Crystal	Symmetry	Theory	Result
CsKC₄N₆	C2/c	r2SCAN	hole effective mass mh* at 2° from [001] 36 mₑ
Tl₄Sc₃NpSe₈	R3̄m	r2SCAN+rVV10	mh (∥ ab) 0.69 mₑ
CaVO₂(PO₄)	P2₁/c	r2SCAN	hole mass mh at 2 degrees from [101̄] 2.7 mₑ; hole mass mh at 22 degrees from [101] 6.0 mₑ; hole eff. mass (b direction) 9.6 mₑ
Na2Ni2ZrS4	P-1	r2SCAN	effective mass of holes at 19° to the b-axis 0.30 mₑ; hole effective mass at 4 degrees from the crystallographic a direction 3.5 mₑ
CaWF₅	C2/c	r2SCAN+U	hole eff. mass (b direction) 26 mₑ; hole eff. mass (a direction) 46 mₑ
LiPr₄CuO₈	Cmmm	r2SCAN	hole eff. mass (b direction) 0.88 mₑ; hole eff. mass (a direction) 6.5 mₑ; m*h,∥c 7.7 mₑ
RbLiMgSe₂	C2/m	r2SCAN+rVV10	hole eff. mass (b direction) 0.73 mₑ; m*h (∥ [101̄]) 6.9 mₑ; hole mass mh at 17 degrees from [101] 9.4 mₑ
SrHgCl₆	P1̄	r2SCAN+rVV10	hole effective mass mh* at 10° from [001] 0.70 mₑ; hole mass mh at 18 degrees from [110] 2.7 mₑ; hole mass mh at 20 degrees from [11̄0] 9.6 mₑ
Tl₂Ti(BO₃)₂	R3̄m	r2SCAN+rVV10	mh (∥ ab) 1.4 mₑ
Rb₃PrSm₂Se₆	C2/m	r2SCAN+rVV10	hole eff. mass (a direction) 0.56 mₑ; hole eff. mass (b direction) 0.56 mₑ; effective hole mass along the ab-plane normal 3.1 mₑ
Cs2PuS3	P21/m	r2SCAN+rVV10	hole eff. mass (b direction) 0.66 mₑ; hole mass mh at 19 degrees from [101] 5.5 mₑ; hole mass mh at 4 degrees from [101̄] 7.3 mₑ
Ce₂PuS₆	Immm	r2SCAN	hole eff. mass (b direction) 0.37 mₑ; m*h,∥c 2.3 mₑ; hole eff. mass (a direction) 3.5 mₑ
C₂₈H₂₈Cu₂I₂N₆S₂	P1̄	r2SCAN+rVV10	hole eff. mass (a direction) 13 mₑ
Rb₂NaRhCl₆	P3̄m1	r2SCAN+rVV10	mh (∥ ab) 4.9 mₑ; m*h,∥c 7.0 mₑ
CsRbGeSeS₂	C2/m	r2SCAN+rVV10	hole eff. mass (b direction) 0.86 mₑ; mh* (10° from c*) 2.5 mₑ; hole effective mass at 10 degrees from the crystallographic a direction 4.8 mₑ
LaMgB₅O₁₀	P2₁/c	r2SCAN	hole effective mass at 12 degrees from the crystallographic a direction 11 mₑ; mh* (12° from c*) 19 mₑ; hole eff. mass (b direction) 23 mₑ
La2O2(SO4)	C2/c	r2SCAN	hole eff. mass (b direction) 1.8 mₑ; m*h,∥c 2.8 mₑ; hole effective mass perpendicular to the bc plane 40 mₑ
Sr₅Ca₃Si₄	Pm	r2SCAN	hole effective mass perpendicular to the bc plane 0.65 mₑ; hole eff. mass (b direction) 0.65 mₑ; m*h,∥c 7.2 mₑ
Tl₂CdSe₄	I4̄	r2SCAN+rVV10	mh (∥ ab) 0.56 mₑ; m*h,∥c 0.70 mₑ
Gd₂HfO₅	Cmcm	r2SCAN	m*h,∥c 1.4 mₑ; hole eff. mass (a direction) 3.5 mₑ; hole eff. mass (b direction) 4.5 mₑ
C₁₂H₁₄Br₂N₂O₄Zn	P1̄	r2SCAN+rVV10	hole eff. mass (b direction) 3.9 mₑ
Tl₂BaI₄	Cmmm	r2SCAN+rVV10	hole eff. mass (a direction) 0.33 mₑ; m*h,∥c 0.41 mₑ; hole eff. mass (b direction) 0.56 mₑ
Ba4Cr2TaS9	P321	r2SCAN	mh (∥ ab) 30 mₑ; m*h,∥c 0.42 mₑ
LiTlPuBr6	P-31c	r2SCAN+rVV10	mh (∥ ab) 1.1 mₑ; m*h,∥c 0.84 mₑ
Sr₂PbMnCl₈	P2/m	r2SCAN+U+rVV10	mh* (20° from c*) 6.2 mₑ; hole eff. mass (b direction) 13 mₑ; hole effective mass at 20 degrees from the crystallographic a direction 21 mₑ
C6H20N6O8Pt	P-1	r2SCAN+rVV10	hole mass mh at 13 degrees from [101̄] 2.1 mₑ; hole mass mh at 2 degrees from [101] 4.1 mₑ
Cs₃CeDy₃Se₈	R3̄m	r2SCAN+rVV10	mh (∥ ab) 0.74 mₑ; m*h,∥c 9.9 mₑ
β-Ag₂CdI₄	I4̄2m	r2SCAN+rVV10	mh (∥ ab) 0.96 mₑ; m*h,∥c 1.2 mₑ
TlSrPS₄	Pnma	r2SCAN+rVV10	hole eff. mass (b direction) 0.48 mₑ; hole eff. mass (a direction) 2.9 mₑ; m*h,∥c 11 mₑ
BiSc₂NpO₈	Cmmm	r2SCAN	hole eff. mass (b direction) 0.18 mₑ; m*h,∥c 5.4 mₑ
SrMnF₄	I4₁/a	r2SCAN+U	mh (∥ ab) 22 mₑ; m*h,∥c 48 mₑ
LiLaMo2O8	I-4	r2SCAN	mh (∥ ab) 2.4 mₑ; m*h,∥c 22 mₑ